{"formula": "(0001)-oriented Pt7Pd2 surface", "sg": "P-31m, No. 162", "case": "6.8 Å thick film", "xc": "PET-OMat-S (machine-learned potential)", "surface energy per unit area [J/m^2]": 1.4}
{"formula": "(001)-oriented TiPd2 surface", "sg": "I4/mmm, No. 139", "case": "12.9 Å thick film", "xc": "MACE-MPA-0 (machine-learned potential)", "surface energy per unit area [J/m^2]": 1.4}
{"formula": "(010)-oriented ordered LaGa0.5Al2.5 surface", "sg": "Amm2, No. 38", "case": "9.9 Å thick film", "xc": "r²SCAN+SOC", "remark": "doubtful: it includes the strain energy of another functional's geometry", "surface energy per unit area [J/m^2]": 1.2}
{"formula": "(10-10)-oriented Ti2GaN MAX phase surface", "case": "12.9 Å thick film", "xc": "N12", "remark": "doubtful: it includes the strain energy of another functional's geometry", "surface energy per unit area [J/m^2]": 2.7}
{"formula": "AlB3As4", "sg": "R3m", "case": "(11-20) surface, 8.7 Å film", "xc": "SG4", "remark": "doubtful: it includes the strain energy of another functional's geometry", "surface energy per unit area [J/m^2]": 1.0}
{"formula": "(110)-oriented HfZrRuCo surface", "sg": "F-43m, No. 216", "case": "4.5 Å thick film", "xc": "PET-OMat-S (machine-learned potential)", "surface energy per unit area [J/m^2]": 1.7}
{"formula": "(10-11)-oriented Ru2Pt3 surface", "sg": "R-3m, No. 166", "case": "7.0 Å thick film", "xc": "HSEsol", "remark": "doubtful: it includes the strain energy of another functional's geometry", "surface energy per unit area [J/m^2]": 2.7}
{"formula": "(11-20)-oriented Y2Cu2GeSn surface", "sg": "P3m1, No. 156", "case": "6.5 Å thick film", "xc": "DFT-LDA", "remark": "doubtful: it includes the strain energy of another functional's geometry", "surface energy per unit area [J/m^2]": 1.8}
{"formula": "(100)-oriented TaNiP surface", "sg": "Pnma, No. 62", "case": "12.1 Å thick film", "xc": "r²SCAN+rVV10", "surface energy per unit area [J/m^2]": 2.9}
{"formula": "(100)-oriented Nb3Al2 surface", "sg": "P4/mbm, No. 127", "case": "17.4 Å thick film", "xc": "WC", "remark": "doubtful: it includes the strain energy of another functional's geometry", "surface energy per unit area [J/m^2]": 2.6}
{"formula": "Co4ZnGa3", "sg": "R-3m", "case": "(11-20) surface, 10.0 Å film", "xc": "HISS", "remark": "doubtful: it includes the strain energy of another functional's geometry", "surface energy per unit area [J/m^2]": 2.2}
{"formula": "Sc2FeIn", "sg": "P4/mmm", "case": "(110) surface, 9.0 Å film", "xc": "PET-OMat-S (machine-learned potential)", "surface energy per unit area [J/m^2]": 1.3}
{"formula": "(010)-oriented MnAlB surface", "sg": "C2/m, No. 12", "case": "4.4 Å thick film", "xc": "r²SCAN", "surface energy per unit area [J/m^2]": 2.1}
{"formula": "(111)-oriented Y6In2C surface", "sg": "Fm-3m, No. 225", "case": "22.4 Å thick film", "xc": "MACE-MPA-0 (machine-learned potential)", "surface energy per unit area [J/m^2]": 1.0}
{"formula": "(010)-oriented ScCoTiSi2 surface", "sg": "C2/m, No. 12", "case": "5.8 Å thick film", "xc": "HSE03", "remark": "doubtful: it includes the strain energy of another functional's geometry", "surface energy per unit area [J/m^2]": 2.4}
{"formula": "(100)-oriented Nb2Ir2In surface", "sg": "P4/mbm, No. 127", "case": "11.5 Å thick film", "xc": "r²SCAN", "surface energy per unit area [J/m^2]": 2.4}
{"formula": "(110)-oriented Ca3Zn2Si4 surface", "sg": "C2/m, No. 12", "case": "7.7 Å thick film", "xc": "HISS", "remark": "doubtful: it includes the strain energy of another functional's geometry", "surface energy per unit area [J/m^2]": 1.0}
{"formula": "(010)-oriented LaTaN2O surface", "sg": "P21/m, No. 11", "case": "3.9 Å thick film", "xc": "TM", "remark": "doubtful: it includes the strain energy of another functional's geometry", "surface energy per unit area [J/m^2]": 1.0}
{"formula": "NaO2Cl", "sg": "C2/c", "case": "(001) surface, 11.4 Å film", "xc": "SevenNet-0 (machine-learned potential)", "surface energy per unit area [J/m^2]": 0.2}
{"formula": "(11-20)-oriented strontium telluride surface", "sg": "P63/mmc, No. 194", "case": "11.5 Å thick film", "xc": "sX-LDA", "remark": "doubtful: it includes the strain energy of another functional's geometry", "surface energy per unit area [J/m^2]": 0.6}
{"formula": "(11-20)-oriented CuZnOS surface", "sg": "P3m1, No. 156", "case": "8.3 Å thick film", "xc": "MACE-MPA-0 (machine-learned potential)", "surface energy per unit area [J/m^2]": 0.4}
{"formula": "Co3Cu4", "sg": "R3m", "case": "(11-20) surface, 6.2 Å film", "xc": "r²SCAN+rVV10", "remark": "doubtful: it includes the strain energy of another functional's geometry", "surface energy per unit area [J/m^2]": 2.4}
{"formula": "(100)-oriented Ga3N2P surface", "sg": "Imm2, No. 44", "case": "8.5 Å thick film", "xc": "PET-OMAD-S (machine-learned potential)", "surface energy per unit area [J/m^2]": 1.1}
{"formula": "(100)-oriented Ta2InSe2S2 surface", "sg": "Imm2, No. 44", "case": "6.8 Å thick film", "xc": "r²SCAN+SOC", "remark": "doubtful: it includes the strain energy of another functional's geometry", "surface energy per unit area [J/m^2]": 0.9}